Q: What does GGA-PBE give for the point defect Se_N (3-fold site) in hexagonal V2SiN2S2 in P-6m2, hexagonal (under -2.4% of biaxial strain in the (0001) plane (on the ordered crystal's own axes), 1 in 8)?
A: The lattice constant a is 2.948 Å, the length of lattice vector c is 10.84 Å, the average nearest-neighbor distance at the 3-coordinate dopant site is 2.127 Å and the atomic volume change ΔΩ/Ω0 is 3.618 %.

Q: What does PBE+D3(BJ) give for the point defect Bi_Se (site 4 of 6) in trigonal ordered Mo0.5W0.5Se1.5Te0.5 in P3m1, trigonal (1 in 18)?
A: The lattice constant a is 3.325 Å, the length of lattice vector c is 26.26 Å, the average nearest-neighbor distance at the 3-coordinate dopant site is 2.876 Å and the atomic volume change ΔΩ/Ω0 is 1.048 %.